Calculated properties

compound & case & method & remark & ⁶⁷Zn quadrupolar coupling constant C_Q [MHz] \\
\hline
low-density amorphous InGaZnO4 (5.53 g/cm³) & Zn atom (bonded to 4 O; 3.06 Å from the defect) at an O vacancy holding one H (charge +1; as H on metal; the missing O was bonded to 1 Ga and 2 Zn; nearest metals Ga at 1.7 Å, Zn at 1.8 Å, Zn at 2.4 Å, Zn at 3.3 Å and Zn at 3.4 Å) & HSE06 on r2SCAN geometries & such values missed their lab check; a learned potential made the glass & 18.1 \\